[HSE06 on r2SCAN geometries] amorphous InGaZnO4 (cooled at 270 K/ps), Zn atom (bonded to 4 O; 3.11 Å from the defect) at interstitial H (charge -1; as a hydroxyl; nearest metals Ga at 2.4 Å, In at 2.5 Å, Zn at 2.6 Å, In at 2.7 Å and Zn at 2.7 Å) (remark: such values missed their lab check; a learned potential made the glass; it may ionize in a larger cell; metals trap two of the electrons, and in HSE06 such forms are almost never as stable as charge +1; includes a lasting rearrangement of the glass): electric quadrupole interaction constant C_Q(⁶⁷Zn) = -17.0 MHz